Calculated properties

CH2CH2OH adsorbed on Mo(110) precovered with 2.3 (Cp) per nm², 1.75 nm² cell
functional: rev-vdW-DF2
minimum bond length from adsorbed-species carbon to surface molybdenum: 2.37 Å
minimum bond length from adsorbed-species hydrogen to surface molybdenum: 2.12 Å
minimum bond length from adsorbed-species oxygen to surface molybdenum: 2.32 Å
longest C-H bond length in the adsorbate: 1.14 Å
C–C bond distance in the adsorbate: 1.51 Å
intramolecular C–O bond length of the adsorbed species: 1.46 Å